{"formula": "Ba4OSe2S", "sg": "Imma, #74", "xc": "r2SCAN+rVV10 shifted to the HSE06 gap", "theoretical onset–gap separation (E_onset − E_gap) [eV]": 0.31, "photon energy hν at the 10 per micron onset of direct absorption [eV]": 3.33, "α at 589 nm (direct transitions only) [per μm]": 0.00, "theoretical maximum power conversion efficiency of a 0.5 μm thick solar cell from direct absorption [%]": 6.2}
{"formula": "ZrNp3Tl3S8", "sg": "R-3m, #166", "xc": "r2SCAN+rVV10 shifted to the HSE06 gap", "theoretical onset–gap separation (E_onset − E_gap) [eV]": 0.09, "photon energy hν at the 10 per micron onset of direct absorption [eV]": 1.73, "α at 589 nm (direct transitions only) [per μm]": 23, "theoretical maximum power conversion efficiency of a 0.5 μm thick solar cell from direct absorption [%]": 25.2}
{"formula": "CuDy3SiSe7", "sg": "P6_3, #173", "xc": "r2SCAN shifted to the HSE06 gap", "remark": "4f levels left out", "theoretical onset–gap separation (E_onset − E_gap) [eV]": 0.47, "photon energy hν at the 10 per micron onset of direct absorption [eV]": 3.33, "α at 589 nm (direct transitions only) [per μm]": 0.00, "theoretical maximum power conversion efficiency of a 0.5 μm thick solar cell from direct absorption [%]": 5.6}
{"formula": "Sn2Ba3As4", "sg": "P2_1/c, #14", "xc": "r2SCAN+rVV10 shifted to the HSE06 gap", "theoretical onset–gap separation (E_onset − E_gap) [eV]": 0.22, "photon energy hν at the 10 per micron onset of direct absorption [eV]": 1.79, "α at 589 nm (direct transitions only) [per μm]": 20, "theoretical maximum power conversion efficiency of a 0.5 μm thick solar cell from direct absorption [%]": 26.3}
{"formula": "CrY2K3Se6", "sg": "C2/m, #12", "xc": "r2SCAN+rVV10 shifted to the HSE06 gap", "theoretical onset–gap separation (E_onset − E_gap) [eV]": 0.20, "photon energy hν at the 10 per micron onset of direct absorption [eV]": 2.38, "α at 589 nm (direct transitions only) [per μm]": 0.00, "theoretical maximum power conversion efficiency of a 0.5 μm thick solar cell from direct absorption [%]": 15.9}
{"formula": "C10H13N3O3", "sg": "P21", "xc": "r2SCAN+rVV10 shifted to the HSE06 gap", "theoretical onset–gap separation (E_onset − E_gap) [eV]": 0.02, "photon energy hν at the 10 per micron onset of direct absorption [eV]": 2.54, "α at 589 nm (direct transitions only) [per μm]": 0.00, "theoretical maximum power conversion efficiency of a 0.5 μm thick solar cell from direct absorption [%]": 9.6}
{"formula": "TcCuO4Br", "sg": "P-1, #2", "xc": "r2SCAN shifted to the HSE06 gap", "theoretical onset–gap separation (E_onset − E_gap) [eV]": 0.10, "photon energy hν at the 10 per micron onset of direct absorption [eV]": 2.09, "theoretical maximum power conversion efficiency of a 0.5 μm thick solar cell from direct absorption [%]": 19.9}
{"formula": "RhCsH4", "sg": "C2/c, #15", "xc": "r2SCAN shifted to the HSE06 gap", "theoretical onset–gap separation (E_onset − E_gap) [eV]": 0.00, "photon energy hν at the 10 per micron onset of direct absorption [eV]": 2.46, "α at 589 nm (direct transitions only) [per μm]": 0.00, "theoretical maximum power conversion efficiency of a 0.5 μm thick solar cell from direct absorption [%]": 15.8}
{"formula": "ULi4S5", "sg": "I4/m, #87", "xc": "r2SCAN shifted to the HSE06 gap with spin–orbit coupling", "theoretical onset–gap separation (E_onset − E_gap) [eV]": 0.02, "photon energy hν at the 10 per micron onset of direct absorption [eV]": 1.91, "α at 589 nm (direct transitions only) [per μm]": 21, "theoretical maximum power conversion efficiency of a 0.5 μm thick solar cell from direct absorption [%]": 25.4}
{"formula": "Ba2SiSe5", "sg": "Cm, #8", "xc": "r2SCAN+rVV10 shifted to the HSE06 gap", "theoretical onset–gap separation (E_onset − E_gap) [eV]": 0.38, "photon energy hν at the 10 per micron onset of direct absorption [eV]": 3.48, "α at 589 nm (direct transitions only) [per μm]": 0.88, "theoretical maximum power conversion efficiency of a 0.5 μm thick solar cell from direct absorption [%]": 18.1}
{"formula": "VZrO4", "sg": "P2_1/c, #14", "xc": "r2SCAN+U shifted to the HSE06 gap", "theoretical onset–gap separation (E_onset − E_gap) [eV]": 0.17, "photon energy hν at the 10 per micron onset of direct absorption [eV]": 3.77, "α at 589 nm (direct transitions only) [per μm]": 0.00, "theoretical maximum power conversion efficiency of a 0.5 μm thick solar cell from direct absorption [%]": 10.7}
{"formula": "CdMg2P2", "sg": "P3m1, #156", "xc": "r2SCAN shifted to the HSE06 gap", "theoretical onset–gap separation (E_onset − E_gap) [eV]": 0.43, "photon energy hν at the 10 per micron onset of direct absorption [eV]": 2.67, "α at 589 nm (direct transitions only) [per μm]": 2.9, "theoretical maximum power conversion efficiency of a 0.5 μm thick solar cell from direct absorption [%]": 19.5}
{"formula": "VAg3Cl2F6", "sg": "C2/m, #12", "xc": "r2SCAN shifted to the HSE06 gap", "theoretical onset–gap separation (E_onset − E_gap) [eV]": 0.07, "photon energy hν at the 10 per micron onset of direct absorption [eV]": 1.53, "α at 589 nm (direct transitions only) [per μm]": 19, "theoretical maximum power conversion efficiency of a 0.5 μm thick solar cell from direct absorption [%]": 29.7}
{"formula": "AgCo(SO4)2", "sg": "P-1", "xc": "r2SCAN+U shifted to the HSE06 gap", "theoretical onset–gap separation (E_onset − E_gap) [eV]": 0.01, "photon energy hν at the 10 per micron onset of direct absorption [eV]": 2.45, "α at 589 nm (direct transitions only) [per μm]": 0.00, "theoretical maximum power conversion efficiency of a 0.5 μm thick solar cell from direct absorption [%]": 19.6}
{"formula": "MnNa4Cl6F", "sg": "I-4m2, #119", "xc": "r2SCAN+U+rVV10 shifted to the HSE06 gap", "theoretical onset–gap separation (E_onset − E_gap) [eV]": 0.09, "photon energy hν at the 10 per micron onset of direct absorption [eV]": 2.75, "α at 589 nm (direct transitions only) [per μm]": 0.00, "theoretical maximum power conversion efficiency of a 0.5 μm thick solar cell from direct absorption [%]": 17.7}
{"formula": "MoInBa2O6", "sg": "R-3m, #166", "xc": "r2SCAN+U shifted to the HSE06 gap", "theoretical onset–gap separation (E_onset − E_gap) [eV]": 0.10, "photon energy hν at the 10 per micron onset of direct absorption [eV]": 3.85, "α at 589 nm (direct transitions only) [per μm]": 5.3, "theoretical maximum power conversion efficiency of a 0.5 μm thick solar cell from direct absorption [%]": 17.4}
{"formula": "double perovskite WFeCa2O6", "xc": "r2SCAN+U shifted to the HSE06 gap", "theoretical onset–gap separation (E_onset − E_gap) [eV]": 0.17, "photon energy hν at the 10 per micron onset of direct absorption [eV]": 2.74, "α at 589 nm (direct transitions only) [per μm]": 0.00, "theoretical maximum power conversion efficiency of a 0.5 μm thick solar cell from direct absorption [%]": 13.5}
{"formula": "RbCuHfSe3", "sg": "P21/m", "xc": "r2SCAN+rVV10 shifted to the HSE06 gap", "theoretical onset–gap separation (E_onset − E_gap) [eV]": 0.80, "photon energy hν at the 10 per micron onset of direct absorption [eV]": 2.75, "α at 589 nm (direct transitions only) [per μm]": 1.4, "theoretical maximum power conversion efficiency of a 0.5 μm thick solar cell from direct absorption [%]": 18.8}
{"formula": "Ir2S3", "sg": "Pbcn", "xc": "r2SCAN shifted to the HSE06 gap", "theoretical onset–gap separation (E_onset − E_gap) [eV]": 0.29, "photon energy hν at the 10 per micron onset of direct absorption [eV]": 2.38, "α at 589 nm (direct transitions only) [per μm]": 2.0, "theoretical maximum power conversion efficiency of a 0.5 μm thick solar cell from direct absorption [%]": 19.0}
{"formula": "KP2TeO8", "sg": "P-3, #147", "xc": "r2SCAN shifted to the HSE06 gap", "theoretical onset–gap separation (E_onset − E_gap) [eV]": 1.82, "photon energy hν at the 10 per micron onset of direct absorption [eV]": 3.04, "α at 589 nm (direct transitions only) [per μm]": 0.00, "theoretical maximum power conversion efficiency of a 0.5 μm thick solar cell from direct absorption [%]": 1.5}
{"formula": "AgGeTe3", "sg": "Cc, #9", "xc": "r2SCAN+rVV10 shifted to the HSE06 gap", "theoretical onset–gap separation (E_onset − E_gap) [eV]": 0.23, "photon energy hν at the 10 per micron onset of direct absorption [eV]": 1.55, "α at 589 nm (direct transitions only) [per μm]": 39, "theoretical maximum power conversion efficiency of a 0.5 μm thick solar cell from direct absorption [%]": 26.6}
{"formula": "CrAlLi4O6", "sg": "C2, #5", "xc": "r2SCAN+U shifted to the HSE06 gap", "theoretical onset–gap separation (E_onset − E_gap) [eV]": 0.08, "photon energy hν at the 10 per micron onset of direct absorption [eV]": 2.31, "α at 589 nm (direct transitions only) [per μm]": 5.6, "theoretical maximum power conversion efficiency of a 0.5 μm thick solar cell from direct absorption [%]": 20.6}
{"formula": "SrCaAg2P2", "sg": "P-3m1", "xc": "r2SCAN shifted to the HSE06 gap", "theoretical onset–gap separation (E_onset − E_gap) [eV]": 0.08, "photon energy hν at the 10 per micron onset of direct absorption [eV]": 2.21, "α at 589 nm (direct transitions only) [per μm]": 8.1, "theoretical maximum power conversion efficiency of a 0.5 μm thick solar cell from direct absorption [%]": 25.7}
{"formula": "Pu2ScTl3Se6", "sg": "C2/m, #12", "xc": "r2SCAN+rVV10 shifted to the HSE06 gap", "theoretical onset–gap separation (E_onset − E_gap) [eV]": 0.07, "photon energy hν at the 10 per micron onset of direct absorption [eV]": 2.85, "α at 589 nm (direct transitions only) [per μm]": 2.6, "theoretical maximum power conversion efficiency of a 0.5 μm thick solar cell from direct absorption [%]": 21.8}